Calculations on gaseous CoCp(CO)(PH3)⁻ (doublet, anion of: carbonyl(cyclopentadienyl)(phosphine)cobalt) with ωB97X-D3(BJ) yield a Hirshfeld spin density on the CO ligand of -0.27 and a Hirshfeld spin population of the coordinated phosphine of -0.03.
With ωB97X-D3(BJ), we obtain for gaseous RhCp(CO)(PH3)⁻ (doublet, anion of: carbonyl(cyclopentadienyl)(phosphine)rhodium) a Hirshfeld spin density on the CO ligand of 0.15 and a Hirshfeld spin population of the coordinated phosphine of 0.12.